First-principles data

CuGaSnS4 [I-4], temperature: 300, mass of: Cu, mass: 200.0 by Boltzmann equation in r²SCAN+rVV10, with Cu's mass set to 200 -> four-phonon scattering fraction for heat-carrying modes at 300 K from the Boltzmann transport equation with r2SCAN and an altered atomic mass for one element 14.0 %, phonon mean free path at 50% cumulative lattice thermal conductivity at 300 K (BTE, r2SCAN, one element's mass changed) 107.0 nm, a-axis lattice thermal conductivity κ_lat at 300 K with mass substitution on one element (r2SCAN, phonon BTE) 4.37 W/mK, b-direction κph at 300 K from the Peierls–Boltzmann equation at the r²SCAN level, with one element assigned a different atomic mass 4.37 W/mK, phonon thermal conductivity in the c direction at 300 K from the BTE with r2SCAN force constants and one element assigned a different mass 4.93 W/mK
Cu2GaAlTe4 [I-4], temperature: 300, mass of: Cu, mass: 107.9 by Boltzmann equation in r²SCAN, with Cu's mass set to 107.9 -> four-phonon scattering fraction for heat-carrying modes at 300 K from the Boltzmann transport equation with r2SCAN and an altered atomic mass for one element 12.1 %, phonon mean free path at 50% cumulative lattice thermal conductivity at 300 K (BTE, r2SCAN, one element's mass changed) 250.7 nm, a-axis lattice thermal conductivity κ_lat at 300 K with mass substitution on one element (r2SCAN, phonon BTE) 6.25 W/mK, b-direction κph at 300 K from the Peierls–Boltzmann equation at the r²SCAN level, with one element assigned a different atomic mass 6.25 W/mK, phonon thermal conductivity in the c direction at 300 K from the BTE with r2SCAN force constants and one element assigned a different mass 6.44 W/mK
MgHg₂Te₃ [Cc], temperature: 300, mass of: Mg, mass: 200.6 by Boltzmann equation in r²SCAN, with Mg's mass set to 200.6 -> four-phonon scattering fraction for heat-carrying modes at 300 K from the Boltzmann transport equation with r2SCAN and an altered atomic mass for one element 37.0 %, phonon mean free path at 50% cumulative lattice thermal conductivity at 300 K (BTE, r2SCAN, one element's mass changed) 25.0 nm, a-axis lattice thermal conductivity κ_lat at 300 K with mass substitution on one element (r2SCAN, phonon BTE) 0.75 W/mK, b-direction κph at 300 K from the Peierls–Boltzmann equation at the r²SCAN level, with one element assigned a different atomic mass 0.72 W/mK, phonon thermal conductivity in the c direction at 300 K from the BTE with r2SCAN force constants and one element assigned a different mass 0.78 W/mK
Mg₂ZnTe₃ [Cc], temperature: 300, mass of: Zn, mass: 24.3 by Boltzmann equation in r²SCAN+rVV10, with Zn's mass set to 24.3 -> four-phonon scattering fraction for heat-carrying modes at 300 K from the Boltzmann transport equation with r2SCAN and an altered atomic mass for one element 17.0 %, phonon mean free path at 50% cumulative lattice thermal conductivity at 300 K (BTE, r2SCAN, one element's mass changed) 153.5 nm, a-axis lattice thermal conductivity κ_lat at 300 K with mass substitution on one element (r2SCAN, phonon BTE) 11.12 W/mK, b-direction κph at 300 K from the Peierls–Boltzmann equation at the r²SCAN level, with one element assigned a different atomic mass 9.64 W/mK, phonon thermal conductivity in the c direction at 300 K from the BTE with r2SCAN force constants and one element assigned a different mass 11.08 W/mK
zincblende MgSe, temperature: 300, mass of: Mg, mass: 112.4 by Boltzmann equation in r²SCAN+rVV10, with Mg's mass set to 112.4 -> four-phonon scattering fraction for heat-carrying modes at 300 K from the Boltzmann transport equation with r2SCAN and an altered atomic mass for one element 13.0 %, phonon mean free path at 50% cumulative lattice thermal conductivity at 300 K (BTE, r2SCAN, one element's mass changed) 100.2 nm, a-axis lattice thermal conductivity κ_lat at 300 K with mass substitution on one element (r2SCAN, phonon BTE) 13.80 W/mK, b-direction κph at 300 K from the Peierls–Boltzmann equation at the r²SCAN level, with one element assigned a different atomic mass 13.80 W/mK, phonon thermal conductivity in the c direction at 300 K from the BTE with r2SCAN force constants and one element assigned a different mass 13.80 W/mK
Zn₃Se₂S [Cc], temperature: 300, grain: 20, mass of: S, mass: 79.0 by Boltzmann equation in r²SCAN, with S's mass set to 79 -> four-phonon scattering fraction for heat-carrying modes at 300 K from the Boltzmann transport equation with r2SCAN and an altered atomic mass for one element 16.0 %, phonon mean free path at 50% cumulative lattice thermal conductivity at 300 K (BTE, r2SCAN, one element's mass changed) 147.1 nm, a-axis lattice thermal conductivity κ_lat at 300 K with mass substitution on one element (r2SCAN, phonon BTE) 17.60 W/mK, b-direction κph at 300 K from the Peierls–Boltzmann equation at the r²SCAN level, with one element assigned a different atomic mass 16.33 W/mK, phonon thermal conductivity in the c direction at 300 K from the BTE with r2SCAN force constants and one element assigned a different mass 17.12 W/mK, mean LTC at 300 K and 20 nm grain size from BTE calculations with the r2SCAN meta-GGA after changing one element's atomic mass 4.08 W/mK
Mg2HgSe3 [Cc], temperature: 300, mass of: Mg, mass: 200.6 by Boltzmann equation in r²SCAN+rVV10, with Mg's mass set to 200.6 -> four-phonon scattering fraction for heat-carrying modes at 300 K from the Boltzmann transport equation with r2SCAN and an altered atomic mass for one element 34.5 %, phonon mean free path at 50% cumulative lattice thermal conductivity at 300 K (BTE, r2SCAN, one element's mass changed) 35.6 nm, a-axis lattice thermal conductivity κ_lat at 300 K with mass substitution on one element (r2SCAN, phonon BTE) 1.69 W/mK, b-direction κph at 300 K from the Peierls–Boltzmann equation at the r²SCAN level, with one element assigned a different atomic mass 1.52 W/mK, phonon thermal conductivity in the c direction at 300 K from the BTE with r2SCAN force constants and one element assigned a different mass 1.78 W/mK